{"compound": "gas-phase B(SH)2 fragmentation yielding B(SH) and SH", "method": "B2GP-PLYP-D3(BJ)//ωB97X-D3(BJ)", "remark": "not checked against measurements", "BDE at 0 K [eV]": 3.51}
{"compound": "the gas-phase dissociation RuCpEt(CO) → RuCpEt + CO", "method": "B2GP-PLYP-D3(BJ)//ωB97X-D3(BJ)", "remark": "not checked against measurements", "BDE at 0 K [eV]": 2.47}
{"compound": "ZnCl2(C2H4) → ZnCl(C2H4) + Cl (gas phase)", "method": "r²SCAN-D4//ωB97X-D3(BJ)", "remark": "not checked against measurements", "BDE at 0 K [eV]": 4.04}
{"compound": "the gas-phase dissociation Al2Cl6 → AlCl3 + AlCl3", "method": "r²SCAN-D4//ωB97X-D3(BJ)", "remark": "not checked against measurements", "BDE at 0 K [eV]": 1.35}
{"compound": "HfCl3(O2CH) → HfCl2(O2CH) + Cl (gas phase)", "method": "B2GP-PLYP-D3(BJ)//ωB97X-D3(BJ)", "remark": "not checked against measurements", "BDE at 0 K [eV]": 5.24}
{"compound": "FeBr(CO)3 → Fe(CO)3 + Br (gas phase)", "method": "PBE0-D3(BJ)//ωB97X-D3(BJ)", "remark": "not checked against measurements; a ground state's spin is unsure", "BDE at 0 K [eV]": 3.00}
{"compound": "gas-phase dissociation BH(OMe) → B(OMe) + H", "method": "PBE0-D3(BJ)//ωB97X-D3(BJ)", "remark": "not checked against measurements", "BDE at 0 K [eV]": 2.50}
{"compound": "the gas-phase dissociation SeBr(NH2) → Se(NH2) + Br", "method": "r²SCAN-D4//ωB97X-D3(BJ)", "remark": "not checked against measurements", "BDE at 0 K [eV]": 2.18}